DFT results

With optB86b-vdW, we obtain for a neutral aluminum-on-nickel antisite in TiRuNiAl (F-43m, #216) (32-atom cell, from the pure elements) (remark: doubtful: it includes the strain energy of another functional's geometry) a defect formation energy of 0.72 eV. Calculations on a (100) slab of Sr2CuCrO3S (P4/nmm, #129) (9.7 Å film) with sX-LDA yield an electron affinity of 2.15 eV. Calculations on silver substituting for tin in TlSnGaF6 (P3, #143) (1 in 6) with r²SCAN yield a lattice constant a of 5.675 Å, a lattice constant c of 5.377 Å, a mean distance from the doped site to its 3 nearest neighbours of 2.442 Å and a change in volume per atom of 1.378 %. With rev-vdW-DF2, we obtain for a neutral aluminum self-interstitial in ZrTa3Al2C2 (P3m1, #156) (32-atom cell, from the pure elements) (remark: doubtful: it includes the strain energy of another functional's geometry) a defect formation energy of 1.22 eV. With HSE06, we obtain for a (100) slab of CsK2CdF5 (Immm, #71) (8.7 Å film) an electron affinity of 1.08 eV. With r2SCAN+D3(BJ)+SOC, we obtain for a neutral tantalum vacancy in BaCaTa2O6 (P4/mmm, #123) (40-atom cell, from the pure elements) a defect formation energy of -0.70 eV. Calculations on antimony substituting for lead in TiPdPb (F-43m, #216) (1 in 8) with HSE06 yield a calculated widest gap near the Fermi level of 0.560 eV and a calculated gap between filled and empty levels of 0.000 eV. With r2SCAN+SOC, we obtain for the (10-10) surface of Au5Cu (P-62m) (4.2 Å film) a calculated band gap of 0.00 eV. With r2SCAN+D4, we obtain for zinc substituting for cadmium (site 1 of 4) in Cd6S5Se (R3, #146) (1 in 12) a calculated widest gap near the Fermi level of 1.599 eV and a calculated gap between filled and empty levels of 1.599 eV. Calculations on a sheet of SiSSe (P21/c, #14) (1 layer) with HSE06+D3 yield a calculated smallest direct gap of 4.104 eV. With r2SCAN0, we obtain for FeAs2O (Pmc21, #26) a calculated widest gap near the Fermi level of 2.364 eV, a calculated gap between filled and empty levels of 2.364 eV and a largest spin moment on one atom of 3.394 μB. Calculations on zinc substituting for iron in Ba3Fe2SnO9 (P4/mmm, #123) (1 in 4) with LDA yield a density of states within about 0.4 eV of the Fermi level of 0.265 states/eV per atom, a net spin moment of the cell of 10.03 μB and a largest spin moment on one atom of 2.741 μB. With HSE12, we obtain for a (001) film of TaNb2 (about 10 Å thick, with V for the outermost Nb) a calculated band gap of 0.00 eV. Calculations on HfZrSn (P4/nmm, #129) with OFR2 (remark: doubtful: it includes the strain energy of another functional's geometry) yield an energy of formation of -0.44 eV per atom. Calculations on a neutral gold vacancy in Mg4RhAu2Ag (R-3m, #166) (32-atom cell, from the pure elements) with PBEsol yield a defect formation energy of 1.66 eV. With r²SCAN, we obtain for tellurium substituting for sulfur in rock salt ScS (Fm-3m, #225) (1 in 16) a density of states within about 0.4 eV of the Fermi level of 0.542 states/eV per atom. Calculations on Nb5SiAs2 (I4/mcm, #140) with PET-MAD-S 1.6 (machine-learned potential) yield a lowest optical phonon at the zone centre (negative if imaginary) of 70.72 cm⁻¹. Calculations on Ag4Cu3Pd3 (Cmmm, #65) with PBEsol yield a volume of 14.5 Å³ per atom. Calculations on silicon substituting for antimony (next to 3 Al, 1 In and 2 Sb) in In2AlSb3 (P1, #1) (1 in 18) with HSE06 (remark: doubtful: it includes the strain energy of another functional's geometry) yield a substitution energy of 0.76 eV. With r²SCAN, we obtain for a neutral Cl vacancy (4-fold site) in KNa2SbCl6 (R3) (30-atom cell) a net spin moment of the cell of 1 μB and a largest spin moment on one atom of 0.358 μB. With PBEsol, we obtain for a (100) slab of FeIr2Pt (I-4m2, #119) (5.7 Å film) a work function of 5.37 eV. Calculations on Na2LiCoH6 (P-3m1, #164) with TM yield a mean electron mass of 0.73 electron masses. Calculations on a (10-10) slab of Nb2CoNi3 (P63/mmc, #194) (8.2 Å film) with PBEsol yield a work function of 4.40 eV. With PBEsol, we obtain for a (111) slab of Cs2ThCl6 (Fm-3m, #225) (6.2 Å film) a surface energy of 0.04 J/m².